At the PBEsol level, Pr on the La site in Mg2LaNbN4 (No. 31) (1 in 4) shows a cell length a of 7.370 angstrom, a b of 5.948 angstrom, a unit-cell edge length c of 5.379 angstrom, a mean distance between the dopant and its 4 nearest neighbours of 2.354 angstrom and a lattice volume change on a per-atom basis of -0.600 %.

At the r2SCAN+D3(BJ) level, Te substituting for Se in Hf2PtS5Se (P3m1) (1 in 4) shows a cell length a of 3.619 angstrom, a unit-cell edge length c of 17.16 angstrom, a mean distance between the dopant and its 3 nearest neighbours of 2.853 angstrom and a lattice volume change on a per-atom basis of 1.025 %.

According to r2SCAN+D3(BJ), InTe (No. 12) has a cell length a of 7.487 angstrom, a b of 4.327 angstrom, a unit-cell edge length c of 9.261 angstrom, a density ρ of 5.573 g/cm³, an avg. NN distance r_NN of 2.813 angstrom and a Te–neighbour distance averaged over the 3 closest atoms of 2.850 angstrom. When InTe (I4/mcm) is measured, the density is 6.29 g/cm³ (298 K).

At the r²SCAN level, Au substituting for Mg (14-fold site) in BaMg6Al2 (P4/mmm) (4.17% Au) shows a cell length a of 4.775 angstrom, a unit-cell edge length c of 9.796 angstrom, a mean distance between the dopant and its 14 nearest neighbours of 3.196 angstrom and a lattice volume change on a per-atom basis of -1.548 %.

At the r²SCAN level, Ga on the Hg site (4-fold site) in Cs2H2Hg3OI8 (No. 1) (1 in 6) (remark: doubtful) shows a cell length a of 7.500 angstrom, a b of 7.831 angstrom, a unit-cell edge length c of 11.68 angstrom and a lattice volume change on a per-atom basis of -1.079 %.

According to r²SCAN, LaZn5Ga7 (C2) has a cell length a of 10.58 angstrom, a b of 8.980 angstrom and a unit-cell edge length c of 5.617 angstrom.

According to PBEsol, BaCaZn2Sn2 (No. 12) has a cell length a of 8.082 angstrom, a b of 4.685 angstrom, a unit-cell edge length c of 8.328 angstrom, a density ρ of 5.747 g/cm³, an avg. NN distance r_NN of 2.919 angstrom and a Ba–neighbour distance averaged over the 14 closest atoms of 3.741 angstrom.

At the r²SCAN level, P on the Se site (next to 3 Pd) in a sheet of PdSnSe3 (1 in 12) shows a cell length a of 3.815 angstrom, a b of 6.586 angstrom, a z_max − z_min of the atomic positions of 6.333 angstrom, a mean distance between the dopant and its 3 nearest neighbours of 2.499 angstrom and a per-atom area change ΔA/A_0 of -0.672 %.

According to r²SCAN, ScIn3Al4N8 (No. 5) has a cell length a of 6.646 angstrom, a b of 9.135 angstrom and a unit-cell edge length c of 6.644 angstrom.

According to r²SCAN, Sn on the vanadium site in TaVO5 (No. 62) (1 in 4) has a cell length a of 12.01 angstrom, a b of 5.602 angstrom, a unit-cell edge length c of 7.059 angstrom, a mean distance between the dopant and its 4 nearest neighbours of 1.907 angstrom and a lattice volume change on a per-atom basis of 2.660 %.

At the r²SCAN level, Ga6AlP3As4 (No. 44) shows a cell length a of 3.942 angstrom, a b of 3.942 angstrom and a unit-cell edge length c of 39.03 angstrom.

According to r²SCAN, SrCaPd4Sn2 (No. 187) has a cell length a of 4.593 angstrom and a unit-cell edge length c of 9.792 angstrom.

At the r²SCAN level, Hf on the Cu site in chalcopyrite CuBSe2 (1 in 8) shows a cell length a of 5.349 angstrom, a unit-cell edge length c of 9.707 angstrom, a mean distance between the dopant and its 4 nearest neighbours of 2.512 angstrom and a lattice volume change on a per-atom basis of 2.674 %.

At the r²SCAN level, Sr5Si2As (I4/mcm) shows a cell length a of 8.136 angstrom and a unit-cell edge length c of 15.31 angstrom.

At the r²SCAN level, P substituting for As (next to 4 In) in In7GaAs8 (I-4m2) (1 in 16) shows a cell length a of 8.553 angstrom, a unit-cell edge length c of 12.06 angstrom, a mean distance between the dopant and its 4 nearest neighbours of 2.561 angstrom and a lattice volume change on a per-atom basis of -0.660 %.

According to HSE06, Rb2NaAs (No. 194) has a cell length a of 5.432 angstrom, a unit-cell edge length c of 11.39 angstrom, a density ρ of 3.067 g/cm³, an avg. NN distance r_NN of 3.385 angstrom and a min. internuclear distance of 3.136 angstrom.

According to r²SCAN, Ta3Ru4Ga (C2/m) has a cell length a of 7.704 angstrom, a b of 4.331 angstrom, a unit-cell edge length c of 7.798 angstrom, a density ρ of 13.95 g/cm³, an avg. NN distance r_NN of 2.664 angstrom and a Ta–neighbour distance averaged over the 8 closest atoms of 2.706 angstrom.

At the r²SCAN level, V2ZnN (No. 194) shows a cell length a of 2.869 angstrom, a unit-cell edge length c of 12.92 angstrom, a density ρ of 6.536 g/cm³, an avg. NN distance r_NN of 2.161 angstrom and a min. internuclear distance of 1.975 angstrom.

At the r²SCAN level, Al substituting for Cd in MgCdHg2Te4 (P-42m) (1 in 4) shows a cell length a of 6.559 angstrom, a unit-cell edge length c of 6.518 angstrom, a mean distance between the dopant and its 4 nearest neighbours of 2.659 angstrom and a lattice volume change on a per-atom basis of 0.149 %.

According to r²SCAN, Ti on the Ta site in TaNb2Ru5 (No. 55) (1 in 4) has a cell length a of 5.404 angstrom, a b of 10.46 angstrom, a unit-cell edge length c of 4.285 angstrom, a mean distance between the dopant and its 8 nearest neighbours of 2.596 angstrom and a lattice volume change on a per-atom basis of -0.673 %.

At the r²SCAN level, Ca3WN3 (No. 176) shows a cell length a of 7.575 angstrom and a unit-cell edge length c of 5.001 angstrom.

At the HSE06 level, P on the N site (next to 1 Mg, 2 Sc and 1 Sn) in MgScSnN3 (No. 9) (1 in 24) shows a cell length a of 10.55 angstrom, a b of 6.049 angstrom, a unit-cell edge length c of 5.382 angstrom, a mean distance between the dopant and its 4 nearest neighbours of 2.453 angstrom and a lattice volume change on a per-atom basis of 2.149 %.

According to rVV10, Sb4S3SeTe2 (No. 8) has a cell length a of 7.171 angstrom, a b of 4.137 angstrom and a unit-cell edge length c of 19.28 angstrom.

At the rVV10 level, AgCrO3F (C2/m) shows a cell length a of 9.264 angstrom, a b of 7.706 angstrom and a unit-cell edge length c of 4.904 angstrom.

At the r²SCAN level, Pd on the Rh site in NbRh (No. 123) (6.25% Pd) shows a cell length a of 2.849 angstrom, a unit-cell edge length c of 3.860 angstrom, a mean distance between the dopant and its 12 nearest neighbours of 2.829 angstrom and a lattice volume change on a per-atom basis of 0.174 %.

At the r²SCAN level, Rh on the Al site in A15 Nb3Al (No. 223) (1 in 8) shows a cell length a of 5.177 angstrom, a mean distance between the dopant and its 12 nearest neighbours of 2.892 angstrom and a lattice volume change on a per-atom basis of -0.357 %.

At the r²SCAN level, Sr2Pd4P3Sb (No. 115) shows a cell length a of 4.358 angstrom and a unit-cell edge length c of 10.21 angstrom.

At the HSE06 level, Ir substituting for Al in MgAl2O4 (Cmcm) (1 in 12) shows a cell length a of 2.794 angstrom, a b of 9.217 angstrom, a unit-cell edge length c of 9.403 angstrom, a mean distance between the dopant and its 6 nearest neighbours of 2.036 angstrom and a lattice volume change on a per-atom basis of 1.914 %.

At the PBEsol level, a (10-10) slab of PrCd2 (about 9 Å thick) shows a cell length a of 3.065 angstrom, a b of 5.102 angstrom, an avg. NN distance r_NN of 3.010 angstrom and a z_max − z_min of the atomic positions of 7.512 angstrom.

According to r2SCAN+rVV10, MoO2Cl2 (Pmc21) has a cell length a of 7.896 angstrom, a b of 3.923 angstrom, a unit-cell edge length c of 7.710 angstrom, a density ρ of 2.765 g/cm³, an avg. NN distance r_NN of 1.949 angstrom and a mean spacing of neighbouring layers of 7.896 angstrom. When MoO2Cl2 (phase not stated) is measured, the density is 3.31 g/cm³ (290 K).

At the HSE06 level, P on the O site (site 1 of 9) in La4LuScO9 (No. 8) (1 in 18) shows a cell length a of 19.60 angstrom, a b of 3.980 angstrom, a unit-cell edge length c of 6.396 angstrom, an average distance from the dopant site to its nearest neighbor of 2.643 angstrom and a lattice volume change on a per-atom basis of 3.351 %.

At the r²SCAN level, Mn on the Ta site in TaIrSi (No. 62) (1 in 8) shows a cell length a of 6.375 angstrom, a b of 3.797 angstrom, a unit-cell edge length c of 7.255 angstrom, a mean distance between the dopant and its 15 nearest neighbours of 2.943 angstrom and a lattice volume change on a per-atom basis of -0.246 %.